1. C$_6$H$_{15}$Cl$_3$CuN$_2$O in Pna2$_1$: CHGNet 0.3.0+D3(BJ) (machine-learned potential) (remark: without LO-TO splitting) highest-frequency Γ mode without LO–TO splitting 3268 cm^-1
2. C2H6Zn in P21/c: HSE06+D3 (remark: without LO-TO splitting) highest-frequency Γ mode without LO–TO splitting 3123 cm^-1
3. UNa$_4$O$_5$ in I4/m: DFT-r2SCAN (remark: without LO-TO splitting) highest-frequency Γ mode without LO–TO splitting 676 cm^-1
4. Ba3Ga2Ge2 in Immm: PET-MAD-S 1.6 (machine-learned potential) (remark: without LO-TO splitting) highest-frequency Γ mode without LO–TO splitting 219 cm^-1
5. Ag$_3$Ir$_2$Sc$_3$ in P-62m: DFT-HSE06 (remark: without LO-TO splitting) highest-frequency Γ mode without LO–TO splitting 283 cm^-1
6. Fe5GaGe2 in I4/mmm: PET-OMat-S (machine-learned potential) (remark: without LO-TO splitting) highest-frequency Γ mode without LO–TO splitting 302 cm^-1
7. C$_{12}$H$_{14}$Ru in P2$_1$2$_1$2$_1$, at 4.5 GPa: PET-OMAD-S+D3(BJ) (machine-learned potential) (remark: without LO-TO splitting) highest-frequency Γ mode without LO–TO splitting 3160 cm^-1
8. Fe$_2$LaSrO$_5$ in P4/mmm: PET-OMat-S (machine-learned potential) (remark: without LO-TO splitting) highest-frequency Γ mode without LO–TO splitting 504 cm^-1
9. AlMo$_3$Nb$_3$Zr in R3: MACE-MPA-0 (machine-learned potential) (remark: without LO-TO splitting) highest-frequency Γ mode without LO–TO splitting 250 cm^-1
10. Tl$_2$AuAgTe$_8$ in P-1: PET-MAD-S 1.6 (machine-learned potential) (remark: without LO-TO splitting) highest-frequency Γ mode without LO–TO splitting 168 cm^-1
11. KAlO2 in Pbca, -0.8% biaxial strain in the (001) plane: DFT-r2SCAN (remark: without LO-TO splitting) highest-frequency Γ mode without LO–TO splitting 932 cm^-1
12. Cd2CoPtN in P4/mmm: DFT-HSE06 (remark: without LO-TO splitting) highest-frequency Γ mode without LO–TO splitting 930 cm^-1
13. Mo$_4$W$_3$Nb$_2$ in P-3m1: DFT-PBEsol (remark: without LO-TO splitting) highest-frequency Γ mode without LO–TO splitting 253 cm^-1
14. AlScAgLiS$_4$ in I-4: DFT-PBEsol (remark: without LO-TO splitting) highest-frequency Γ mode without LO–TO splitting 427 cm^-1
15. LiAl2NbO6 in R3: MACE-MPA-0 (machine-learned potential) (remark: without LO-TO splitting) highest-frequency Γ mode without LO–TO splitting 729 cm^-1
16. Sr$_3$GeS in Pm-3m: MACE-MPA-0 (machine-learned potential) (remark: without LO-TO splitting) highest-frequency Γ mode without LO–TO splitting 256 cm^-1
17. Al$_3$In$_2$As$_4$P in I-4m2: PET-MAD-S 1.6 (machine-learned potential) (remark: without LO-TO splitting) highest-frequency Γ mode without LO–TO splitting 419 cm^-1
18. Hf2V2CN3 in Cmmm: PET-OMat-S (machine-learned potential) (remark: without LO-TO splitting) highest-frequency Γ mode without LO–TO splitting 720 cm^-1
19. urea phase IV (CH$_4$N$_2$O), at 1 GPa: rVV10 (remark: without LO-TO splitting) highest-frequency Γ mode without LO–TO splitting 3478 cm^-1
20. Al$_3$In$_4$P$_6$As in R3m: PET-OMat-S (machine-learned potential) (remark: without LO-TO splitting) highest-frequency Γ mode without LO–TO splitting 433 cm^-1
21. IrSr$_2$H$_5$ in I4mm: MACE-MPA-0 (machine-learned potential) (remark: without LO-TO splitting) highest-frequency Γ mode without LO–TO splitting 1845 cm^-1
22. SnNiLaSi in Cmcm: SevenNet-0 (machine-learned potential) (remark: without LO-TO splitting) highest-frequency Γ mode without LO–TO splitting 317 cm^-1
23. Ta$_7$PbO$_9$ in P4/mmm: DFT-PBEsol (remark: without LO-TO splitting) highest-frequency Γ mode without LO–TO splitting 613 cm^-1
24. Sn$_2$Cu$_3$Ni$_3$ in Pmmm: DFT-PBEsol (remark: without LO-TO splitting) highest-frequency Γ mode without LO–TO splitting 237 cm^-1
25. BiCd$_2$PO$_6$ in Cmc2$_1$: MACE-MPA-0 (machine-learned potential) (remark: without LO-TO splitting) highest-frequency Γ mode without LO–TO splitting 978 cm^-1
26. Al$_5$IrCoTa in Pmm2: DFT-PBEsol (remark: without LO-TO splitting) highest-frequency Γ mode without LO–TO splitting 403 cm^-1
27. BiMoF$_6$ in R-3: MACE-MPA-0 (machine-learned potential) (remark: without LO-TO splitting) highest-frequency Γ mode without LO–TO splitting 540 cm^-1
28. Ti$_3$Hf$_3$Y$_4$O$_{18}$ in Cm: MACE-MPA-0 (machine-learned potential) (remark: without LO-TO splitting) highest-frequency Γ mode without LO–TO splitting 866 cm^-1
29. In$_3$Cs$_3$As$_2$ in R-3m: MACE-MPA-0 (machine-learned potential) (remark: without LO-TO splitting) highest-frequency Γ mode without LO–TO splitting 155 cm^-1
30. Al$_4$CuCo$_3$ in P4/mmm: MACE-MPA-0 (machine-learned potential) (remark: without LO-TO splitting) highest-frequency Γ mode without LO–TO splitting 362 cm^-1
31. Fr$_2$TeCl$_6$ in Fm-3m: PET-MAD-S 1.6 (machine-learned potential) (remark: without LO-TO splitting) highest-frequency Γ mode without LO–TO splitting 267 cm^-1
32. Al$_4$Ga$_4$TeSe$_7$ in P3m1: PET-MAD-S 1.6+D3(BJ) (machine-learned potential) (remark: without LO-TO splitting) highest-frequency Γ mode without LO–TO splitting 441 cm^-1